crystal  case  functional  remark  result
reaction Ir(MeCp)(cod)(g) + 4/11 (CH3)3CNH2(g) → Ir(s) + 1.886 cod(g) + 4/11 HCN(g)  cod: 1,5-cyclooctadiene  rev-vdW-DF2  this method missed its lab check, putting depositions too far uphill  E_elec(products) − E_elec(reactants) 0.87 eV; free energy of reaction, ΔGr, at 200 °C and a partial pressure of 1 bar for each gas 0.11 eV; free energy of reaction, ΔGr, at 300 °C and a partial pressure of 1 bar for each gas -0.04 eV; free energy of reaction, ΔGr, at 400 °C and a partial pressure of 1 bar for each gas -0.20 eV
gaseous AlMe2(CF3)⁺  doublet, cation of: dimethyl(trifluoromethyl)aluminium  ωB97X-D3(BJ)  -  zero-point energy 2.324 eV
gas-phase cleavage of the parent ion TiCl4(NH3)⁺ into the fragment ion TiCl3(NH3)⁺ and atomic Cl  -  ωB97M-V//ωB97X-D3(BJ)  not checked against measurements  ΔE_diss(0 K) 0.73 eV
rutile-structured TiO2 with 2 aluminum substituted for titanium and 1 missing oxygen atom per 8 formula units  most stable configuration found, (110)-oriented film, 0% in-plane biaxial strain, Cm symmetry, axes of the ideal rutile cell, a ≤ b  GGA-PBEsol  not checked against measurements; undoped rutile TiO2 comes out much too soft; includes local shifts around the defects  average polar displacement of Ti along a 0.043 Å; average polar shift of Ti in the b direction 0.043 Å; average polar displacement of Ti along c 0.045 Å; P_ion (formal charges) 13.7 μC cm⁻²
gas-phase dissociation B(vinyl)Cl2 → BCl2 + C2H3  -  CCSD(T)//ωB97X-D3(BJ)  not checked against measurements  dissociation energy at 0 K 4.97 eV
amorphous InGaZnO_x (In/Ga/Zn molar ratio 1/3/2)  H atom (neighbours Ga at 1.64 Å (which has 3 O), In at 1.99 Å (3 O); nearest O at 2.66 and 2.72 Å) at an O vacancy holding two H (charge 0; as two H on metals; the missing O was bonded to 2 In, 1 Ga and 1 Zn; nearest metals In at 1.6 Å, Ga at 1.8 Å, Zn at 2.7 Å, In at 3.3 Å and Ga at 3.8 Å)  r2SCAN meta-GGA  such values missed their lab check, which had only other elements; a learned potential made the glass; the structure isn't a minimum in HSE06; includes a lasting rearrangement of the glass  C_Q (e²qQ/h) of ²H 0.071 MHz; asymmetry ηQ of the quadrupole coupling tensor 0.18
unmodified TiN (100) surface  ordered monolayer of the carboxylic acid C3H6O2 (R-COOH → RCOO* + ½ H2, R = ethyl), molecular coverage 4.48 nm⁻², 2 per periodic cell  rev-vdW-DF2  -  average number of bonds anchoring the adsorbate to the surface 2 per molecule; mean molecule–substrate oxygen–titanium bond distance 2.07 Å
adsorbate-free TiN(100) paired with non-crystalline SiO2 bearing 4.1 OH per square nanometre  initial uptake of MoCl5 after the inhibitor pyridine (100 Pa; a layer with a one-molecule gap in each cell wherever it stays), p_precursor = 10 Pa  transition-state theory on optB88-vdW//r²SCAN+rVV10 (no better than guessing on published processes)  r2SCAN+rVV10 missed its lab check on sticking probabilities; first steps on ideal surfaces, not a film's selectivity; one patch of a glass that a learned potential made; the limits are for a further step that takes 1 s or no time; the slab has a lower form; this approach missed its lab check on selectivity; uptake on SiO2 may be too low; uptake on TiN(100) may be too high  lower bound of log10 of the TiN(100)-to-SiO2 uptake-rate ratio at 550 °C -8.0; upper limit of the common logarithm of the ratio of the uptake rate on the (100) surface of TiN to that on SiO2 at 550 °C 1.0
amorphous HfO2 film surface with an areal OH density of 6.7/nm²  reaction O-H* + GeH4 → O-GeH3* + H2, 1.19 nm² surface unit cell, gas-phase pressure of 10 Pa  transition-state theory on rev-vdW-DF2//r²SCAN+rVV10  this method missed its lab check on sticking probabilities; one patch of a glass that a learned potential made  Arrhenius activation energy for reaction from the adsorbed state (250 °C) 1.46 eV; decadic logarithm of the rate coefficient in s⁻¹ for reaction out of the adsorbed state at 250 °C -3.8; log10 of the rate constant of the reverse reaction in s⁻¹ at 250 °C -1.8; lg of the reactive collision probability at the surface at 250 °C -15.8
clean W(110) surface after addition of 14.2 H/nm²  recoil ejection of W from the surface, kick along the outward normal to the W atom, which has 10 W-W and 3 W-H bonds to the surface and lies 1.10 Å below the highest atom, 0.85 nm² cell at 0 K, one trajectory after a recoil of 11.39 eV  r²SCAN molecular dynamics  -  local magnetic moment in the atomic spheres of the W at 170.9 fs 4.41 μB; local magnetic moment in the atomic spheres of the W at 227.29 fs 4.51 μB; local magnetic moment in the atomic spheres of the W at 296.69 fs 4.55 μB
CHCHCHCHCO + O → CCHCHCHCO + OH reaction with all species adsorbed on Co(0001)  -  optB88-vdW//rev-vdW-DF2  the same calculation in rev-vdW-DF2 missed its lab check  Ea relative to separately adsorbed reactants 1.21 eV
β-Si3N4(0001) with 6.0 NH2 and 6.0 NH per nm²  gain peak (mostly the Mo-N stretch of N bonded to Mo and Si) in the infrared difference spectrum (after less before, reacting groups only, field normal to the surface, 20 cm-1 line width) of the step N-H* + MoCl5 → N-MoCl4* + HCl, 1.5 nm² cell  r²SCAN+rVV10  not checked against measurements; the product may have lower forms  increase in infrared intensity per cell (equivalent single line of the same height) 140 km/mol
SiH3I adsorbed on Si-terminated CoSi2(111)  -  rev-vdW-DF2  this method missed its lab check on binding energies  G_ads (harmonic), 10 Pa, 200 °C 0.76 eV; G_ads (harmonic), 10 Pa, 300 °C 0.98 eV; G_ads (harmonic), 10 Pa, 400 °C 1.21 eV
clean Mo(110) surface  surface Mo atom (bonded to 10 Mo, and to C of the adsorbate; level with the adsorbate-free surface's top heavy atom; one of 3 alike) beside the adsorbed product of the step AlMe3 → AlMe2* + Me*, adsorbate coverage of 0.89 per nm²  r²SCAN+rVV10  the product may have lower forms  minimum Mo–Mo bond length 2.63 Å; upper end of the Mo–Mo bond-length range 3.20 Å; substrate–adsorbate bond distance d(Mo–C) 2.43 Å
SiCl-covered Si-terminated ZrSi2(021) (c < a < b setting)  slab cell with a surface area of 0.92 nm²  rev-vdW-DF2  not checked against measurements; lies above a mixture of thinner and denser layers in rev-vdW-DF2  E_f/adsorbate (mean) at 4.4 per nm², gas references SiH4, HCl and H2 -1.35 eV
adsorbed cyclo[C(CHCH3)CHCHCHCH] on the Ni-terminated δ-Ni2Si(100) surface (axes b < a < c)  -  rev-vdW-DF2  this method missed its lab check  adsorption energy E_ads (negative = bound) -2.70 eV; formation energy ΔEf with respect to gaseous CH4 and H2 5.58 eV
single phosphorus atom substituted into the niobium lattice 4.6 Å beneath the (110) face  -  rev-vdW-DF2  -  height of P relative to the top atomic plane of the clean surface -4.60 Å; Δr(P) relative to the lattice site 0.02 Å; shortest d(P–Nb) 2.80 Å; P Bader charge -1.23 e; maximal displacement magnitude among host atoms 0.10 Å
amorphous Al2O3 film surface with an areal OH density of 7.2/nm²  reaction [CHO2]* + MoO2Cl2 → Cl* + [CHO2]MoO2Cl* at a full inhibitor layer of HCOOH (bound by HCOOH + OH* → CHO2* + H2O; 4.5 per nm²), in-plane cell area 1.11 nm²  optB88-vdW//r²SCAN+rVV10  not checked against measurements; an unconfirmed saddle; one patch of a glass that a learned potential made; the slab has a lower form  ETS relative to the separated reactants 0.32 eV; activation energy from the adsorbed state 1.39 eV
amorphous In-Ga-Zn oxide (In:Ga:Zn = 2:2:1)  O atom (bonded to 2 In and 2 Ga at 1.95 to 2.29 Å), defect-free, quenched sample 7  LAK on r²SCAN geometries  such values missed their lab check; a learned potential made the glass  C_Q(¹⁷O) 3.24 MHz
Cl⁻ + SbOCl2⁺ (rearranged) ion-pair channel of gas-phase SbOCl3 under electron impact  -  ωB97M-V//ωB97X-D3(BJ)  not checked against measurements; unsure, as CCSD(T) disagrees  thermochemical threshold Eth(0 K) 8.26 eV
ZrO2:Cd (6.25 cat%) in the monoclinic P21/c phase with compensating V_O on 3.12% of sites  zero stress, one Zr30Cd2O62 special quasirandom structure (SQS)  r²SCAN+rVV10  -  CN_eff(Cd) 5.8; mean bond length at Cd sites 2.255 Å; CN_eff(Zr) 6.5; mean bond length at Zr sites 2.136 Å; CN_eff(O) 3.4; mean bond length at O sites 2.142 Å
InGaZnO4 quenched into the amorphous state at 3 K ps⁻¹  Zn atom (bonded to 4 O; 3.36 Å from the defect) at an O vacancy holding one H (charge +1; as H on metal; the missing O was bonded to 2 In and 1 Zn; nearest metals Zn at 1.8 Å, In at 2.1 Å, In at 2.1 Å, Ga at 3.3 Å and Zn at 3.5 Å)  HSE06 on r²SCAN geometries  such values missed their lab check; a learned potential made the glass  ⁶⁷Zn quadrupole coupling constant (C_Q) -27.1 MHz
interstitial Cu in amorphous GeO2  total charge 0, sample mean over the set of cells  r2SCAN meta-GGA  a learned potential made the glass  Bader charge of copper (Cu) at the beginning of the diffusion hop 1.25 e; initial-state total magnetic moment for migration 1 μB; nearest-neighbor distance of Cu in the initial state of migration 1.83 Å; network deformation energy of the glass in the initial configuration of the diffusion hop 5.50 eV
the gas-phase dissociative ionization e⁻ + C3F3 → CF2C + CF⁺ + 2 e⁻  parent molecule: trifluoropropargyl radical  ωB97M-V//ωB97X-D3(BJ)  not checked against measurements  thermochemical threshold Eth(0 K) 14.28 eV